Q: What does DFT (LDA) give for Ni2InSn intermetallic [P6_3/mmc]?
A: The V/N is 15 Å^3/atom.

Q: What does DFT-PBEsol give for LaIrSb (lanthanum iridium antimonide) [I4_1md]?
A: The lowest q = 0 optical phonon frequency ν_opt (minus sign if imaginary) is 53.96 cm-1, the phonon resistivity ρph perpendicular to c at T = 300 K is 93.96 μΩ·cm, the ρph(300 K) along c is 164.0 μΩ·cm, the λep is 0.603 and the electron mean free path at 300 K is 2.628 nm.

Q: What does r2SCAN+D3(BJ) give for SnSe2 (tin selenide) [P6_3/mmc]?
A: The 589 nm reflectivity is 35.60 %, the refractive index at a wavelength of 589 nm is 2.737, the refractive index at a wavelength of 193 nm is 1.161 and the extinction coefficient κ (λ = 193 nm) is 2.819.
Experiment gives SnSe2 (P-3m1) a refractive index of 2.88 (at 589 nm, least principal value).

Task: estimate the MACE-MPA-0+D3(BJ) (machine-learned potential) result for BaLa2TiO6 (barium lanthanum titanium oxide) [C2/m] (remark: without LO-TO splitting).
Answer: highest phonon wavenumber at q = 0 (without LO–TO splitting) 644 cm-1

Task: estimate the DFT-r2SCAN result for Ga3AlP2Sb2 [R3m].
Answer: a-axis length 4.110 angstrom, c lattice constant 40.30 angstrom, mass density 4.576 g/cm³, ⟨dNN⟩ 2.458 angstrom, minimum first-shell distance around Ga 2.367 angstrom and maximum first-shell bond length around gallium 2.652 angstrom

Q: What does DFT-r2SCAN give for Be2Ge2PBi2As [P1] (remark: doubtful: the gap is so narrow that the bands may be inverted)?
A: The me* is 0.28 m_0.

Task: estimate the BLYP result for Ti4PtZn intermetallic [Cmmm].
Answer: formation energy -0.5 eV per atom

Q: What does TASK give for Ga2Si2O7 [C2/m] (at the lattice parameters of Al2Si2O7)?
A: The calculated lowest direct bandgap is 6.472 eV.

Task: estimate the DFT-HSE06 result for HfTiIr2Zn2Ga2 [P-4m2] (remark: doubtful: the gap is so narrow that the bands may be inverted).
Answer: me* 0.44 m_0

Task: estimate the PBEsol+D3(BJ)+SOC result for KLi2P [R3m] (remark: doubtful: it includes the strain energy of another functional's geometry).
Answer: formation energy -0.5 eV per atom

Q: What does DFT-PBEsol give for Sr2AsBr [R-3m]?
A: The formation energy is -1.6 eV per atom.

Task: estimate the DFT-PBEsol result for MgCdZnTeSe2 [Pm].
Answer: me* 0.10 m_0

Q: What does optB88-vdW give for MoNi intermetallic [Pmma]?
A: The formation energy is 0.0 eV per atom.

Q: What does rMGGAC give for NaAlS2 [I-4m2]?
A: The direction-averaged hole mass mh (harmonic mean) is 1.033 m_0.

Task: estimate the TPSS result for ScZn3 intermetallic [P6_3/mmc] (at the lattice parameters of TiZn3).
Answer: DOS within ~0.2 eV of EF 0.495 states/eV per atom

Q: What does DFT-r2SCAN give for Zr3Zn2In intermetallic [P4/mmm]?
A: The a-axis length is 3.080 angstrom, the c lattice constant is 12.34 angstrom, the mass density is 7.369 g/cm³, the ⟨dNN⟩ is 2.920 angstrom and the average nearest-neighbor distance around In (CN = 12) is 3.158 angstrom.